Calculated properties

At the GGA-PBE level, an aluminum(111) slab (Fm-3m, #225) (9.3 Å film) shows a mean density of states in a window of roughly ±0.2 eV centred on EF of 0.486 states/eV per atom.
In experiments on Ga2O3 (C2/m), the formation enthalpy is -260.3 kcal/mol, or -2.258 eV/atom (β, 298 K). According to rSCAN, beta-Ga2O3 (C2/m) (remark: doubtful: it includes the strain energy of another functional's geometry) has a formation enthalpy of -2.06 eV atom⁻¹.
At the r²SCAN level, GaBP2 (R3m, #160) shows a theoretical Eg^dir of 1.534 eV.
Experiment gives ZrO2 (P42/nmc) a band gap of 5.8 eV (tetragonal). At the GGA-PBEsol level, ZrO2 (P42/nmc) shows a theoretical energy band gap of 4.00 eV.
According to GGA-PBE, Sc_Hf in hafnon (hafnium silicate) (1 in 6) has a unit-cell edge length a of 6.627 Å, a cell parameter along the c axis of 6.018 Å, an avg. dopant–NN distance (8 neighbors) of 2.238 Å and a volume change per atom of 0.397 %.
According to PET-OMAD-S (machine-learned potential), In2Te2S (Cm, #8) has an In2Te3–In2S3 mixing energy (Imm2 endmembers as reference) of 21.72 meV per atom.
At the MACE-MPA-0 (machine-learned potential) level, a B2 ScAg(110) slab (9.7 Å film) shows a surface energy σ of 1.05 J/m2.
At the PBE0@PBE level, a two-dimensional (2D) nanosheet of W2S3Se (P2/m, #10) (1 layer) shows a theoretical Eg^dir of 3.057 eV.
According to MACE-MPA-0 (machine-learned potential), Sn2ZrTiO6 (R3m, #160) has a bulk elastic modulus of 97 GPa.
According to SCAN, SnGeSi18 (Cm, #8) (remark: doubtful: it includes the strain energy of another functional's geometry) has a GeSi9–SnSi9 mixing energy (Cm endmembers as reference) of 0.460 meV per atom.
At the GGA-PBE level, a Li2FCl(11-20) slab (P3m1, #156) (7.1 Å film) shows a surface energy σ of 0.02 J/m2.
According to GGA-PBEsol, Ba_K (site 2 of 2) in potassium molybdate (P-1, #2) (1 in 8) has a total magnetic moment per cell of 0.924 μB.
At the GGA-PBEsol level, V_Ge^0 in a sheet of germanium carbide (32-atom cell) shows a total magnetic moment per cell of 4 μB.
At the GGA-PBE level, an IrCo2Ni(100) slab (P21/m, #11) (5.1 Å film) shows a surface energy σ of 2.52 J/m2.
At the GGA-PBEsol level, Ru2GeSi (P21) shows a shortest interatomic contact of 2.395 Å.
At the r²SCAN level, a CdZnSe2(11-20) slab (R3m, #160) (4.1 Å film) shows a mean distance to the closest neighbouring atom of 2.430 Å, a film thickness (nucleus to nucleus) of 2.702 Å and a shortest interatomic contact of 2.371 Å.
According to r2SCAN+D4, Na2AgIn3S6 (C2/m) (remark: doubtful) has a CBM effective mass of 0.40 m0.
According to WC, Bi_Ti in zirconium titanate (P21, #4) (1 in 4) (remark: doubtful) has a total magnetic moment per cell of 0.218 μB and a largest atomic spin magnetic moment of 0.034 μB.
At the r²SCAN level, a two-dimensional (2D) nanosheet of hafnium ditelluride (P-3m1, #164) (5 layers) shows a mean density of states in a window of roughly ±0.2 eV centred on EF of 0.219 states/eV per atom.
At the r²SCAN level, a neutral Li interstitial in rock-salt ScN (Fm-3m) (32-atom cell, N-rich) shows a formation enthalpy of 2.59 eV.
According to GGA-PBE, an In5PAs2Sb2(11-20) slab (R3m, #160) (4.5 Å film) has a theoretical energy band gap of 1.33 eV.
According to SevenNet-0 (machine-learned potential), a neutral F interstitial in ZnGePAs (R3m) (28-atom cell, from the pure elements) has a formation enthalpy of -1.35 eV.
At the GGA-PBE level, O_N (next to 4 Ti and 2 Zr) in ZrTiN2 (P4/mmm, #123) (6.25% O) shows a unit-cell edge length a of 3.158 Å, a cell parameter along the c axis of 4.438 Å, an avg. dopant–NN distance (6 neighbors) of 2.363 Å and a volume change per atom of 0.423 %.
Experimentally, GaP (F-43m) has a band gap of 2.26 eV (approximate). At the GGA-PBEsol level, zinc-blende gallium phosphide (F-43m, #216) shows a theoretical widest band gap in the vicinity of the Fermi level of 1.453 eV and a theoretical occupied-unoccupied gap of 1.453 eV.